[DD-r²SCANH] tetragonal ordered SrS0.2Se0.8 (space group I4/mmm), at 2 GPa: computed band-gap energy = 3.78 eV
[HISS] Cu2ZnGeTe2S2 (space group Fmm2) (remark: doubtful): computed band-gap energy = 0.81 eV
[HSE06] orthorhombic SrMgGe (space group Pnma), in the unit cell of SrMgSi: computed band-gap energy = 0.37 eV
[HSE06] trigonal Ti5MoCN5 (space group P3m1): computed band-gap energy = 0.00 eV
[rev-vdW-DF2] TaV3C2N2 (space group P3m1): computed band-gap energy = 0.00 eV
[HSEsol] Rh2PdAuNi4Ge4 (space group I4mm), +0.8% biaxial strain in the (001) plane: computed band-gap energy = 0.00 eV
[N12-SX] Pb2AlNbO6 (space group Fm-3m): computed band-gap energy = 3.84 eV
[HSE06] cubic V3TaN (space group Pm-3m): computed band-gap energy = 0.00 eV
[r2SCAN] BaSrCa2Sb2O (space group I4mm), -2.4% biaxial strain in the (001) plane: computed band-gap energy = 0.90 eV
[LDA] orthorhombic NbIr2 (space group Cmcm): computed band-gap energy = 0.00 eV
[r²SCAN+SOC] monoclinic Au2ZnGeS3Te (space group Cm): computed band-gap energy = 0.00 eV
[PBEsol] orthorhombic ordered RbAl0.25Ga0.75Si0.5Ge0.5 (space group Imm2), ε_[001] = +1.6%, uniaxial (remark: doubtful: the gap is so narrow that the bands may be crossed or inverted): computed band-gap energy = 0.07 eV
[r²SCAN50] orthorhombic Cd2OSe (space group Fdd2): computed band-gap energy = 3.26 eV
[PBEsol] FeB-type MnB (space group Pnma), ε_biax = -1% in the (100) plane: computed band-gap energy = 0.00 eV; vs lab value: unstrained MnB (Pnma): band gap = 0 eV (a metal, no gap)
[HSE06] monoclinic Tl2HSBr (space group P21/m): computed band-gap energy = 2.44 eV
[HSEsol] orthorhombic BaMgZn2 (space group Amm2): computed band-gap energy = 0.00 eV